Calculated properties

When Cl5 Cs3 Tl2 [P4/mmm, no. 123] is calculated with HSE06@PBE, the calculated direct gap E_g,dir is 4.731 eV.
We ran PBE on ordered ZrSn0.5Si0.5O4 [I-4m2, no. 119] (+2% isotropic strain within the (001) plane) and found that its calculated direct gap E_g,dir is 3.318 eV.
We ran PBEsol on N11 Si6 Y3 [P4bm, no. 100] and found that its calculated direct gap E_g,dir is 2.992 eV.
When Ba2 O6 Pb1 Sn1 [Fm-3m, no. 225] is calculated with HSE06, the calculated direct gap E_g,dir is 0.358 eV.